With HSE, we obtain for phosphorus incorporated on the silicon sublattice complexed with a hydrogen interstitial in alpha-quartz SiO2 (charge +1, spin 1/2, about C1 symmetry, nucleus: O with 1 P at 1.55 Å and 1 Si at 1.69 Å, 1.55 Å from the atom with the most spin) (remark: this charge is never the stable one) a p-orbital spin population in the atom's PAW sphere of 0.090 electrons. With PBEsol + Landauer transport, we obtain for copper impurity at the Σ5 (310)[001] symmetric tilt boundary in fcc rhodium (substituting for Rh, 1.09 solute atoms per nm²) (remark: the same calculation in r2SCAN missed its lab check on pure metals' clean boundaries; may not be converged) a change in specific resistance relative to the clean grain boundary of 0.009 fΩ m², a Sharvin-corrected specific resistance of 0.552 fΩ m², a mean electron reflection probability of 56.5 % and a Landauer conductance per unit cross-sectional area of 1.023 ×10¹⁵ S/m². With HSE06 on r²SCAN+rVV10 geometries, we obtain for a free-standing (100) film of 8 cation layers cut from rutile (P42/mnm) TiO2 (bare) (remark: not checked against measurements; the k-mesh can miss a band edge) a two-surface average ionization energy (IE) of 8.59 eV, an EA (average of both surfaces) of 4.98 eV and a computed band gap (counting any surface states) of 3.61 eV. With HSE, we obtain for C/O co-substituted wurtzite-type Al0.75Sc0.25N with anion fractions x_C = 2.08% and x_O = 2.08% (stress-free, one quasi-random Al36Sc12CN46O cell) a stiffened longitudinal acoustic velocity along c of 9.28 km s⁻¹. With HSE06 on r²SCAN geometries, we obtain for a Zn atom (neighbours O at 1.92, 2.00 and 2.01 Å; H at 1.75 Å; nearest metal In at 2.96 Å; 1.75 Å from the defect) at interstitial H (charge -1; as H on metal; nearest metals Zn at 1.7 Å, In at 2.1 Å, Zn at 2.9 Å, Ga at 3.0 Å and In at 3.2 Å) in amorphous InGaZnO4 (remark: such values missed their lab check; a learned potential made the glass; usually not the lowest form at this charge; includes a lasting rearrangement of the glass; the sign means little, as η is near 1) a ⁶⁷Zn quadrupolar coupling constant C_Q of -28.0 MHz and a quadrupole asymmetry parameter η of 0.98. Calculations on a Zn atom (bonded to 4 O at 1.90 to 2.12 Å) in In-Ga-Zn oxide (amorphous, 2:1:2 metal atomic ratio) (defect-free, quenched sample 2) with r²SCAN (remark: such values missed their lab check; a learned potential made the glass) yield a ⁶⁷Zn quadrupolar coupling constant C_Q of -26.3 MHz and a quadrupole asymmetry parameter η of 0.76. Calculations on tetragonal (P42/nmc) Hf0.5Zr0.5O2 co-doped with La on 12.5% and Ce on 6.25% of the cation sites, with compensating vacancies on 3.12% of the O sites (stress-free, one quasi-random Hf13Zr13La4Ce2O62 cell) with r²SCAN+rVV10 (remark: not checked against measurements; the tetragonal cell is distorted, and is tetragonal only on average) yield a mean high-frequency relative permittivity of 4.98. With r²SCAN, we obtain for monoclinic (P21/c) Hf0.5Zr0.5O2 (clamped to the polar phase's (001) plane at -3% biaxial strain, in its own lowest orientation, one quasi-random Hf16Zr16O64 cell) (remark: not checked against measurements) an energy above the polar Pca2_1 film of -48.6 meV per formula unit. Calculations on Au on Si's site next to In on Si's site in diamond cubic Si (Fd-3m) (net spin 1 μB at charge +1 and 2 μB at charge 0) with HSE (remark: the spin is unsure) yield a mass-weighted atomic displacement between the relaxed +1 and 0 charge states of 1.82 amu^½ Å and a largest atomic displacement between the +1 and 0 charge states of 0.09 Å. Calculations on an excess hydrogen atom in a-Pd80Si20 (in one cell, at the most stable site, with nearby atoms Pd 1.76, Pd 1.94, Pd 1.96, Pd 2.05, Pd 2.15 Å away, without zero-point energy) with r²SCAN (remark: this method missed its lab check on diffusion barriers; a learned potential made the glass) yield a dissolution energy per atom from gaseous H2 at the most stable site of -0.16 eV. With ωB97M-V/SMD//B3LYP-D4, we obtain for the first transition state in the aqueous cleavage of the Si-N bond of Si(OH)3-NH2 (a cluster model of silicon nitride) by F⁻ (4 further explicit waters, etchant at 1 mol/L, associative path; at this point: Si-F forms) a Si(central)–N(leaving) Wiberg index of 0.76, a partial charge on the central Si from IAO population analysis of 1.87 e, a charge of the departing N atom in the intrinsic atomic orbital basis of -1.02 e and a WBI(Si–F, forming) of 0.20. Calculations on the reaction N-H* + Ti(NMe2)4 → N-Ti(NMe2)3* + HNMe2 (Ti(NMe2)4 = tetrakis(dimethylamido)titanium) at a full inhibitor layer of acetic acid (bound by AcOH + NH2* → C2H3O2* + NH3; 4.3 per nm²) on amorphous Si3N4 with surface densities of 4.3 NH2 and 4.3 NH per nm² (1.16 nm² cell, gas at 10 Pa) with transition-state theory on ωB97M-V//r²SCAN+rVV10 (remark: not checked against measurements; its edge-sharing tetrahedra may be unusually reactive; one patch of a glass that a learned potential made; the slab has a lower form; with estimated vibrations) yield a kB T² d ln k/dT for the reaction from the adsorbed state at 250 °C of 1.59 eV, a log10 of the rate constant from the adsorbed state in s⁻¹ at 250 °C of -5.1, a log10 kr (reverse reaction, kr in s⁻¹) at 250 °C of 9.4 and a log10 of the reactive sticking coefficient at 250 °C of -15.5. Calculations on a freestanding Hf0.5Zr0.5O2 membrane with (110) faces and 6 cation layers, derived from the tetragonal P42/nmc polymorph (indexed on a 3.6 × 3.6 × 5.2 Å cell, Hf and Zr in alternate planes, at +3% biaxial strain, bare, held to its symmetry) with r²SCAN+rVV10 (remark: not checked against measurements) yield an E_rel of the parent bulk at equal strain (ref. unstrained bulk m-phase, P21/c) of 169.0 meV per cation. With rev-vdW-DF2 on r²SCAN+rVV10 geometries, we obtain for the reaction Y-O + HF → Y-F + H-O of one molecule with one Y-O bond in Y2O3 glass (at one 2.19 Å bond picked as typical, with the attacked Y bonded to 6 O, and the leaving O to 4 Y at angles of 107°, 110° and 133° to the bond) (remark: the same calculation in r2SCAN+rVV10 missed its lab check on reaction energies; a learned potential made the glass; other bonds change too; the search is unsure in glasses with a metal; the molecule falls apart with no barrier; the attacked bond doesn't fully break) a ΔEr with respect to the isolated gas molecule and the empty glass host (exothermic if < 0) of -1.06 eV. Calculations on AlMe2(OiPr) adsorbed on bare NiSi(010), in the setting Pnma, whose b is the shortest axis (coverage 0.44 per nm², intact) with vdW-DF2 (remark: not checked against measurements; the thin slab distorts; counts from the monomer, though the vapour can be largely dimers; the surface is metastable, as it has a lower form; at best metastable, as a reacted form is lower in r2SCAN+rVV10) yield an adsorption energy, defined as E(adsorbate/surface) − E(surface) − E(free adsorbate) of -1.44 eV. Calculations on AlEt3 adsorbed on bare TiN(111), ending in Ti (coverage 1.08 per nm², reacted: split into AlC2H5 (on Ti), C2H2 (on Ti), 4 × H (on Ti) and C2H4 (on Ti), 2 Al-C and 4 C-H bonds opened) with rev-vdW-DF2 (remark: the same calculation in r2SCAN+rVV10 missed its lab check; counts from the monomer, though the vapour can be largely dimers; other products may be lower) yield a reactive adsorption energy from the gas (negative if exothermic) of -8.91 eV.